At the AK13 level, Ba3SiSe2S2O (Cm) (remark: doubtful) shows a direction-averaged hole mass m_h (harmonic mean) of 1.312 m_0.

At the rVV10 level, Hf2Sn3S4Se6 (P3m1) shows a direction-averaged hole mass m_h (harmonic mean) of 0.296 m_0, an arithmetic mean of the Voigt and Reuss shear moduli of 19.93 GPa, a Young's modulus E in the Hill approximation of 50.39 GPa, a C11 of 109.9 GPa and a C12 of 27.74 GPa.

At the DFT (PBEsol) level, Cd2Hg2SnS5 (Imm2) (remark: doubtful: the gap is so narrow that the bands may be inverted) shows a direction-averaged hole mass m_h (harmonic mean) of 1.925 m_0.

At the vdW-DF3-opt2 level, CsTlTiF6 (P312) shows a direction-averaged hole mass m_h (harmonic mean) of 4.542 m_0.

At the revTPSS level, InSc2YN4 (Cmmm) shows a direction-averaged hole mass m_h (harmonic mean) of 0.431 m_0.

According to DFT (PBEsol), CaSc2O4 (Fd-3m) has a direction-averaged hole mass m_h (harmonic mean) of 1.516 m_0, an arithmetic mean of the Voigt and Reuss shear moduli of 50.77 GPa, a Young's modulus E in the Hill approximation of 136.3 GPa, a C11 of 181.6 GPa and a C12 of 124.9 GPa.

At the r2SCAN+rVV10 level, Tl3Sr2BaS3Cl3 (Cm) shows a direction-averaged hole mass m_h (harmonic mean) of 0.907 m_0, a highest zone-center phonon frequency of the computed cell of 225.1 1/cm and a ΔH_mix relative to SrTlSCl (R3m) and BaTlSCl (R3m) of -1.118 meV per atom.

At the r2SCAN+D3(BJ)-ATM level, ScAg3Cl6 (R-3) (remark: doubtful) shows a direction-averaged hole mass m_h (harmonic mean) of 1.136 m_0.

According to r2SCAN+rVV10, InAl6P4Sb3 (Cm) (remark: doubtful) has a direction-averaged hole mass m_h (harmonic mean) of 0.353 m_0.

According to HSE06+D3(BJ), SnCu2SiO6 (Pmm2) (remark: not the ground state) has a direction-averaged hole mass m_h (harmonic mean) of 1.580 m_0 and a maximum spin magnetic moment on a single atom of 0.773 μ_B.

At the r2SCAN+D3(BJ) level, SrHOBr (P63mc) shows a direction-averaged hole mass m_h (harmonic mean) of 1.364 m_0.

According to DFT-LDA, ScYNa2Se2S2 (P2/m) has a direction-averaged hole mass m_h (harmonic mean) of 0.418 m_0 and a ΔH_mix relative to Na2YScSe4 (P2/m) and Na2YScS4 (P2/m) of 4.439 meV per atom.